Within EV93, NaLiCo2O4 [R-3m] (1 + 1 superlattice) is found to have an ε∞ (isotropic average) of 6.981 and a n∞ (orientational average) of 2.642.
Within DFT-PBEsol, CdZn4Te5 [P3m1] (-1% biaxial strain in the (0001) plane) (remark: doubtful) is found to have an ε∞ (isotropic average) of 8.808 and a n∞ (orientational average) of 2.968.
Within DFT-PBEsol, Be2SiGeP3Sb [#1] (remark: doubtful) is found to have an ε∞ (isotropic average) of 12.20 and a n∞ (orientational average) of 3.493.
Within DFT-r2SCAN, Cd2SnGeN4 [#82] (with the lattice vectors of Zn2SnGeN4) (remark: doubtful) is found to have an ε∞ (isotropic average) of 6.400 and a n∞ (orientational average) of 2.530.
Within DFT-PBEsol, LiNbTe2 [#194] (remark: doubtful) is found to have an ε∞ (isotropic average) of 15.57 and a n∞ (orientational average) of 3.947.
CsRbK2Au2Sb2 [#6] (biaxially strained by -1.5% in the (001) plane) was studied in DFT-PBEsol (remark: doubtful), where its ε∞ (isotropic average) equals 7.750 and its n∞ (orientational average) equals 2.784.
Within AK13, HfZrO4 [#115] (SL with (m, n) = (1, 1)) is found to have an ε∞ (isotropic average) of 4.856, a n∞ (orientational average) of 2.204 and a birefringence (ne − no) of -0.124.
FrGaO2 [#122] (biaxially strained by -3.6% in the (001) plane, cell otherwise fixed) was studied in SG4, where its ε∞ (isotropic average) equals 3.892, its n∞ (orientational average) equals 1.973 and its birefringence (ne − no) equals -0.012.